Pca21-phase ZrO2 doped with 3.12% Al and 3.12% Sc (cation-site basis) and containing 1.56% compensating O vacancies (O-site basis), stress-free, one quasi-random Zr30AlScO63 cell, uniform polarization reversal through the tetragonal structure by r²SCAN (remark: the same calculation in r2SCAN+rVV10 missed its lab check; real films switch at far lower fields) → E_c (intrinsic, max. path slope, forward) 6.7 MV/cm, intrinsic coercive field from max. dE/dP along the path, backward switching 3.8 MV/cm
polar orthorhombic (Pca21) Hf0.5Zr0.5O2, (111) film at +1% biaxial strain, one quasi-random Hf16Zr16O64 cell, uniform polarization reversal through the tetragonal structure by GGA-PBEsol (remark: the same calculation in r2SCAN+rVV10 missed its lab check; real films switch at far lower fields) → E_c (intrinsic, max. path slope, forward) 13.5 MV/cm, intrinsic coercive field from max. dE/dP along the path, backward switching 13.3 MV/cm
polar o-Hf0.5Zr0.5O2 with 6.25% of the cations replaced by Ca and 3.12% of the O sites left vacant as compensation, stress-free, one quasi-random Hf15Zr15Ca2O62 cell, uniform polarization reversal with oxygen crossing the cation planes, through Pbcm by LDA (remark: the same calculation in r2SCAN+rVV10 missed its lab check; real films switch at far lower fields) → E_c (intrinsic, max. path slope, forward) 18.5 MV/cm, intrinsic coercive field from max. dE/dP along the path, backward switching 18.6 MV/cm
polar o-ZrO2 with 6.25% of the cations replaced by Mn and 3.12% of the O sites left vacant as compensation, stress-free, one quasi-random Zr30Mn2O62 cell, uniform polarization reversal with the polar and spacer layers swapping roles by r²SCAN+rVV10 (remark: this method missed its lab check; real films switch at far lower fields) → E_c (intrinsic, max. path slope, forward) 7.9 MV/cm, intrinsic coercive field from max. dE/dP along the path, backward switching 3.6 MV/cm
polar orthorhombic (Pca21) ZrO2 with In on 12.5% of the cation sites and compensating vacancies on 3.12% of the O sites, stress-free, one quasi-random Zr28In4O62 cell, uniform polarization reversal with the polar and spacer layers swapping roles by r²SCAN+rVV10 (remark: this method missed its lab check; real films switch at far lower fields) → E_c (intrinsic, max. path slope, forward) 6.6 MV/cm, intrinsic coercive field from max. dE/dP along the path, backward switching 6.8 MV/cm
wz-GaN with Sc on 25% of all cation sites, ordered into alternate cation layers along c, stress-free, Ga36Sc12N48 cell, uniform polarization reversal through the layered hexagonal structure by r²SCAN+rVV10 (remark: this method missed its lab check; real films switch at far lower fields) → E_c (intrinsic, max. path slope, forward) 30.1 MV/cm, intrinsic coercive field from max. dE/dP along the path, backward switching 30.1 MV/cm
polar o-Hf0.5Zr0.5O2 with 6.25% of the cations replaced by Y and 1.56% of the O sites left vacant as compensation, (001) film at -3% biaxial strain, one quasi-random Hf15Zr15Y2O63 cell, uniform polarization reversal through the tetragonal structure by GGA-PBEsol (remark: the same calculation in r2SCAN+rVV10 missed its lab check; real films switch at far lower fields) → E_c (intrinsic, max. path slope, forward) 10.1 MV/cm, intrinsic coercive field from max. dE/dP along the path, backward switching 7.7 MV/cm
w-ZnO:Be with Be at 50% of cation sites, stress-free, one quasi-random Zn24Be24O48 cell, uniform polarization reversal through the layered hexagonal structure by LDA (remark: the same calculation in r2SCAN+rVV10 missed its lab check; real films switch at far lower fields) → E_c (intrinsic, max. path slope, forward) 34.5 MV/cm, intrinsic coercive field from max. dE/dP along the path, backward switching 34.4 MV/cm
polar o-Hf0.5Zr0.5O2 with 6.25% of the cations replaced by Yb and 1.56% of the O sites left vacant as compensation, stress-free, one quasi-random Hf15Zr15Yb2O63 cell, uniform polarization reversal with oxygen crossing the cation planes, through Pbcm by GGA-PBEsol (remark: the same calculation in r2SCAN+rVV10 missed its lab check; real films switch at far lower fields) → E_c (intrinsic, max. path slope, forward) 17.8 MV/cm, intrinsic coercive field from max. dE/dP along the path, backward switching 16.5 MV/cm
polar orthorhombic (Pca21) ZrO2 with Er on 6.25% of the cation sites and compensating vacancies on 1.56% of the O sites, stress-free, one quasi-random Zr30Er2O63 cell, uniform polarization reversal through the tetragonal structure by LDA (remark: the same calculation in r2SCAN+rVV10 missed its lab check; real films switch at far lower fields) → E_c (intrinsic, max. path slope, forward) 8.6 MV/cm, intrinsic coercive field from max. dE/dP along the path, backward switching 8.2 MV/cm
w-Ga0.75Sc0.25N:Al with Al at 33.3% of cation sites, stress-free, one quasi-random Ga20Al16Sc12N48 cell, uniform polarization reversal through the layered hexagonal structure by LDA (remark: the same calculation in r2SCAN+rVV10 missed its lab check; real films switch at far lower fields) → E_c (intrinsic, max. path slope, forward) 20.5 MV/cm, intrinsic coercive field from max. dE/dP along the path, backward switching 20.1 MV/cm
Pca21-phase HfO2 doped with 12.5% Al and 6.25% Ti (cation-site basis) and containing 3.12% compensating O vacancies (O-site basis), stress-free, one quasi-random Hf26Al4Ti2O62 cell, uniform polarization reversal with oxygen crossing the cation planes, through Pbcm by LDA (remark: the same calculation in r2SCAN+rVV10 missed its lab check; the polar phase is strongly distorted; real films switch at far lower fields) → E_c (intrinsic, max. path slope, forward) 15.0 MV/cm, intrinsic coercive field from max. dE/dP along the path, backward switching 13.7 MV/cm
polar o-Hf0.5Zr0.5O2 with 6.25% of the cations replaced by Al and 1.56% of the O sites left vacant as compensation, (001) film at 0% biaxial strain, one quasi-random Hf15Zr15Al2O63 cell, uniform polarization reversal with oxygen crossing the cation planes, through Pbcm by LDA (remark: the same calculation in r2SCAN+rVV10 missed its lab check; real films switch at far lower fields) → E_c (intrinsic, max. path slope, forward) 18.9 MV/cm, intrinsic coercive field from max. dE/dP along the path, backward switching 15.5 MV/cm
polar orthorhombic (Pca21) ZrO2, (001) film at -1% biaxial strain, uniform polarization reversal with oxygen crossing the cation planes, through Pbcm by GGA-PBEsol (remark: the same calculation in r2SCAN+rVV10 missed its lab check; real films switch at far lower fields) → E_c (intrinsic, max. path slope, forward) 14.9 MV/cm, intrinsic coercive field from max. dE/dP along the path, backward switching 14.8 MV/cm
w-AlN:Sc with Sc at 29.2% of cation sites, stress-free, one quasi-random Al34Sc14N48 cell, uniform polarization reversal through the layered hexagonal structure by r²SCAN (remark: the same calculation in r2SCAN+rVV10 missed its lab check; real films switch at far lower fields) → E_c (intrinsic, max. path slope, forward) 16.5 MV/cm, intrinsic coercive field from max. dE/dP along the path, backward switching 16.2 MV/cm
polar orthorhombic (Pca21) ZrO2 with Mn on 3.12% of the cation sites and compensating vacancies on 1.56% of the O sites, stress-free, one quasi-random Zr31MnO63 cell, uniform polarization reversal with the polar and spacer layers swapping roles by r²SCAN+rVV10 (remark: this method missed its lab check; real films switch at far lower fields) → E_c (intrinsic, max. path slope, forward) 9.1 MV/cm, intrinsic coercive field from max. dE/dP along the path, backward switching 7.4 MV/cm
polar orthorhombic (Pca21) HfO2 with Y on 6.25% of the cation sites, Ti on 3.12% of the cation sites and compensating vacancies on 1.56% of the O sites, stress-free, one quasi-random Hf29Y2TiO63 cell, uniform polarization reversal with oxygen crossing the cation planes, through Pbcm by LDA (remark: the same calculation in r2SCAN+rVV10 missed its lab check; real films switch at far lower fields) → E_c (intrinsic, max. path slope, forward) 18.4 MV/cm, intrinsic coercive field from max. dE/dP along the path, backward switching 19.3 MV/cm
polar o-HfO2 co-doped on the cation sublattice with Gd (12.5%) and Nb (12.5%), stress-free, one quasi-random Hf24Gd4Nb4O64 cell, uniform polarization reversal with oxygen crossing the cation planes, through Pbcm by LDA (remark: the same calculation in r2SCAN+rVV10 missed its lab check; real films switch at far lower fields) → E_c (intrinsic, max. path slope, forward) 16.8 MV/cm, intrinsic coercive field from max. dE/dP along the path, backward switching 17.5 MV/cm
B-Y co-doped wurtzite AlN with 12.5% B and 12.5% Y on the cation sites, stress-free, one quasi-random Al36B6Y6N48 cell, uniform polarization reversal through the layered hexagonal structure by GGA-PBEsol (remark: the same calculation in r2SCAN+rVV10 missed its lab check; real films switch at far lower fields) → E_c (intrinsic, max. path slope, forward) 52.8 MV/cm, intrinsic coercive field from max. dE/dP along the path, backward switching 39.3 MV/cm
wurtzite polymorph of ZnO, (0001) film at +3% biaxial strain, uniform polarization reversal through the layered hexagonal structure by r²SCAN+rVV10 (remark: this method missed its lab check; real films switch at far lower fields) → E_c (intrinsic, max. path slope, forward) 15.0 MV/cm, intrinsic coercive field from max. dE/dP along the path, backward switching 14.9 MV/cm
wurtzite GaN co-doped with Be on 4.17% of cation sites and O on 4.17% of anion sites, stress-free, one quasi-random Ga46Be2N46O2 cell, uniform polarization reversal through the layered hexagonal structure by r²SCAN (remark: the same calculation in r2SCAN+rVV10 missed its lab check; real films switch at far lower fields) → E_c (intrinsic, max. path slope, forward) 37.1 MV/cm, intrinsic coercive field from max. dE/dP along the path, backward switching 37.4 MV/cm
polar o-HfO2 co-doped on the cation sublattice with Sc (3.12%) and Ta (3.12%), stress-free, one quasi-random Hf30ScTaO64 cell, uniform polarization reversal through the tetragonal structure by LDA (remark: the same calculation in r2SCAN+rVV10 missed its lab check; real films switch at far lower fields) → E_c (intrinsic, max. path slope, forward) 18.8 MV/cm, intrinsic coercive field from max. dE/dP along the path, backward switching 19.0 MV/cm
polar orthorhombic (Pca21) Hf0.5Zr0.5O2 with Zn on 6.25% of the cation sites and compensating vacancies on 3.12% of the O sites, stress-free, one quasi-random Hf15Zr15Zn2O62 cell, uniform polarization reversal with oxygen crossing the cation planes, through Pbcm by LDA (remark: the same calculation in r2SCAN+rVV10 missed its lab check; real films switch at far lower fields) → E_c (intrinsic, max. path slope, forward) 21.7 MV/cm, intrinsic coercive field from max. dE/dP along the path, backward switching 14.6 MV/cm
Sr-Ti co-doped wurtzite GaN with 12.5% Sr and 12.5% Ti on the cation sites, stress-free, one quasi-random Ga36Sr6Ti6N48 cell, uniform polarization reversal through the layered hexagonal structure by r²SCAN (remark: the same calculation in r2SCAN+rVV10 missed its lab check; real films switch at far lower fields) → E_c (intrinsic, max. path slope, forward) 36.6 MV/cm, intrinsic coercive field from max. dE/dP along the path, backward switching 32.9 MV/cm